Compound; Theory; Remark; Result; lab value
In0.3125Ga0.6875As0.375Sb0.625/In0.25Al0.75Sb on InAs(001); HSE06 with spin–orbit coupling; -; "electron barrier from the first layer into the second 0.833 eV; hole barrier from the first layer into the second 0.0847 eV; computed first layer's gap 0.308 eV; computed second layer's gap 1.23 eV"; -
interface of GaAsP (6.25% P) with AlAsP (50% P), (001) orientation, at the in-plane lattice constant of GaAs; HSE06 with spin–orbit coupling; -; "electron barrier from the first layer into the second -0.169 eV; hole barrier from the first layer into the second 0.737 eV; computed first layer's gap 1.35 eV; computed second layer's gap 1.92 eV"; -
interface of SiGe (90.625% Ge) with Si0.5625Ge0.375Sn0.0625, (001) orientation, at the in-plane lattice constant of Si0.75Ge0.25; HSE06 with spin–orbit coupling; -; "electron barrier from the first layer into the second -0.231 eV; hole barrier from the first layer into the second 0.318 eV; computed first layer's gap 0.634 eV; computed second layer's gap 0.721 eV"; -
interface of ZnCdSe (43.75% Zn) with HgCdS (56.25% Hg), (001) orientation, at the in-plane lattice constant of InP; HSE06 with spin–orbit coupling; -; "electron barrier from the first layer into the second -0.793 eV; hole barrier from the first layer into the second 0.153 eV; computed first layer's gap 1.68 eV; computed second layer's gap 1.04 eV"; -
interface of InGaAs (93.75% In) with AlAsSb (75% Sb), (001) orientation, at the in-plane lattice constant of AlAs0.25Sb0.75; HSE06 with spin–orbit coupling; -; "electron barrier from the first layer into the second 1.24 eV; hole barrier from the first layer into the second -0.0835 eV; computed first layer's gap 0.321 eV; computed second layer's gap 1.47 eV"; -
interface of In0.5625Al0.125Ga0.3125As with InAlAs (43.75% In), (001) orientation, at the in-plane lattice constant of InP; HSE06 with spin–orbit coupling; -; "electron barrier from the first layer into the second 0.524 eV; hole barrier from the first layer into the second 0.233 eV; computed first layer's gap 0.771 eV; computed second layer's gap 1.53 eV"; -
interface of MgS with Zn0.25Mg0.75S0.75Te0.25, (001) orientation, at the in-plane lattice constant of GaAs; HSE06 with spin–orbit coupling; -; "electron barrier from the first layer into the second -0.203 eV; computed first layer's gap 4.53 eV; computed second layer's gap 2.77 eV"; -
interface of In0.6875Ga0.3125As0.8125P0.1875 with In0.625Al0.375As0.1875P0.8125, (001) orientation, at the in-plane lattice constant of InP; HSE06 with spin–orbit coupling; -; "electron barrier from the first layer into the second 0.737 eV; hole barrier from the first layer into the second 0.390 eV; computed first layer's gap 0.660 eV; computed second layer's gap 1.79 eV"; -
interface of InGaAs (6.25% In) with AlP, (110) orientation, at the in-plane lattice constant of GaAs0.1875P0.8125; HSE06 with spin–orbit coupling; -; "electron barrier from the first layer into the second -0.301 eV; hole barrier from the first layer into the second 1.39 eV; computed first layer's gap 1.15 eV; computed second layer's gap 2.24 eV"; -
In0.9375Ga0.0625As/AlAs0.5Sb0.5 on AlAs0.375Sb0.625(001); HSE06 with spin–orbit coupling; -; "electron barrier from the first layer into the second 1.07 eV; hole barrier from the first layer into the second 0.0913 eV; computed first layer's gap 0.334 eV; computed second layer's gap 1.49 eV"; -
interface of PbHf0.25Ge0.75O3 with NaSbO3, (001) orientation, at the in-plane lattice constant of Ba0.5Sr0.5TiO3; a dielectric-dependent hybrid with spin–orbit coupling; this method failed a lab check: barrier for electrons; electron barrier from the first layer into the second -1.45 eV; -
interface of ZnCdSe (37.5% Zn) with Cd0.625Mg0.375S0.625Se0.375, (001) orientation, at the in-plane lattice constant of InP; HSE06 with spin–orbit coupling; -; "electron barrier from the first layer into the second 0.248 eV; hole barrier from the first layer into the second 0.609 eV; computed first layer's gap 1.62 eV; computed second layer's gap 2.47 eV"; -
interface of LaYO3 with BaZrO3, (001) orientation, at the in-plane lattice constant of LaYO3; a dielectric-dependent hybrid with spin–orbit coupling; this method failed a lab check: barrier for electrons; electron barrier from the first layer into the second -1.92 eV; -
interface of CdSe with ZnMgTe (50% Zn), (001) orientation, at the in-plane lattice constant of ZnTe; HSE06 with spin–orbit coupling; -; "electron barrier from the first layer into the second 1.61 eV; hole barrier from the first layer into the second -0.570 eV; computed first layer's gap 1.38 eV; computed second layer's gap 2.42 eV"; -
interface of Si with Ge, (001) orientation, at the in-plane lattice constant of Ge0.99Sn0.01; HSE06 with spin–orbit coupling; -; "electron barrier from the first layer into the second 0.772 eV; hole barrier from the first layer into the second -0.514 eV; computed first layer's gap 0.442 eV; computed second layer's gap 0.700 eV"; the interface of Si with Ge: conduction band offset = 0.26 eV (in size, capacitance-voltage), valence band offset = 0.4 eV (in size, polycrystalline Ge film on n-type and p-type Si)
Si0.25Ge0.75/Si0.8125Ge0.1875 on Si0.75Ge0.25(001); HSE06 with spin–orbit coupling; -; "electron barrier from the first layer into the second -0.284 eV; hole barrier from the first layer into the second 0.563 eV; computed first layer's gap 0.728 eV; computed second layer's gap 1.01 eV"; -
interface of InGaAs (43.75% In) with GaAsSb (81.25% Sb), (001) orientation, at the in-plane lattice constant of In0.375Al0.625As; HSE06 with spin–orbit coupling; -; "electron barrier from the first layer into the second 0.687 eV; hole barrier from the first layer into the second -0.733 eV; computed first layer's gap 0.719 eV; computed second layer's gap 0.673 eV"; -
Zn0.125Mg0.875Se0.75Te0.25/Zn0.125Mg0.875Te on CdSe0.75Te0.25(001); HSE06 with spin–orbit coupling; -; "electron barrier from the first layer into the second 0.616 eV; hole barrier from the first layer into the second -0.412 eV; computed first layer's gap 2.64 eV; computed second layer's gap 2.84 eV"; -
In0.8125Ga0.1875As0.6875P0.3125/In0.4375Al0.4375Ga0.125As0.1875P0.8125 on InP(001); HSE06 with spin–orbit coupling; -; "electron barrier from the first layer into the second 0.654 eV; hole barrier from the first layer into the second 0.342 eV; computed first layer's gap 0.728 eV; computed second layer's gap 1.72 eV"; -
interface of InGaAs (43.75% In) with AlAsSb (31.25% Sb), (001) orientation, at the in-plane lattice constant of In0.375Al0.625As; HSE06 with spin–orbit coupling; -; "electron barrier from the first layer into the second 0.729 eV; hole barrier from the first layer into the second 0.150 eV; computed first layer's gap 0.719 eV; computed second layer's gap 1.60 eV"; -
In0.8125Ga0.1875As/In0.5Al0.375Ga0.125As0.875Sb0.125 on InP(001); HSE06 with spin–orbit coupling; -; "electron barrier from the first layer into the second 0.520 eV; hole barrier from the first layer into the second 0.119 eV; computed first layer's gap 0.421 eV; computed second layer's gap 1.06 eV"; -
interface of In0.4375Ga0.5625As0.375Sb0.625 with InAlAs (18.75% In), (001) orientation, at the in-plane lattice constant of In0.625Al0.375As; HSE06 with spin–orbit coupling; -; "electron barrier from the first layer into the second 0.393 eV; hole barrier from the first layer into the second 0.962 eV; computed first layer's gap 0.328 eV; computed second layer's gap 1.68 eV"; -
In0.5Ga0.5As/InAs0.625P0.375 on InP(001); HSE06 with spin–orbit coupling; -; "electron barrier from the first layer into the second -0.00385 eV; hole barrier from the first layer into the second 0.0490 eV; computed first layer's gap 0.652 eV; computed second layer's gap 0.697 eV"; -
interface of InAlAs (25% In) with Al0.0625Ga0.9375As0.1875Sb0.8125, (001) orientation, at the in-plane lattice constant of In0.375Al0.625As; HSE06 with spin–orbit coupling; -; "electron barrier from the first layer into the second 0.0126 eV; hole barrier from the first layer into the second -1.14 eV; computed first layer's gap 1.85 eV; computed second layer's gap 0.726 eV"; -